Simulation summary

[ωB97M-V/C-PCM//B3LYP-D4] the aqueous reaction Si(NH2)3(N(CH3)(SiH3)) + HF → SiH3(NHCH3) + SiF(NH2)3, undissociated molecules at 1 mol/L in pure water, no explicit solvent (remark: checked against only a few measurements): change in Gibbs energy on reaction at 25 °C = -93.7 kJ mol⁻¹